DFT results

[r²SCAN ΔSCF on r²SCAN+rVV10 geometries] adsorbate-free Co (0001) facet, surface Co atom (bonded to 9 Co, and to C of the adsorbate; level with the adsorbate-free surface's top heavy atom) beside intact adsorbed RuCp2, adsorbed at an areal density of 1.19/nm² (remark: its lab check passed, but had no case like this; partly dissociated, with a bond stretched by over 18%; at best metastable, as a reacted form is lower; about the mean of a spin-split line): ΔBE(Co 2p3/2) vs. the substrate peak = -0.11 eV, ΔBE_initial(Co 2p3/2) vs. substrate peak = -0.08 eV, final-state contribution to the Co 2p3/2 core-level shift relative to the substrate peak = -0.03 eV